DFT results

KBaMnO₃ (P2₁/m) was studied in r2SCAN+U, where its maximum local magnetic moment equals 3.22 μB, its μ_0M equals 0.00 T and its energy change from FM to the most stable non-FM ordering equals -3 meV per magnetic atom.

Within DFT (PBE), LaIrB (P4/nmm) is found to have a theoretical band gap E_g of 0.0 eV.

Ba₃BiI₃ (Pm-3m) was studied in DFT (PBE), where its ΔE_f equals -1.6 eV/atom.

Within r2SCAN meta-GGA, LaMnPb (P4/nmm) is found to have a density of 8.10 g/cm³, a ΔE vs. competing phases of 74 meV atom⁻¹, a crystal binding energy relative to isolated atoms of 3.79 eV/atom and a density of states at the Fermi energy of 0.08 per eV per atom.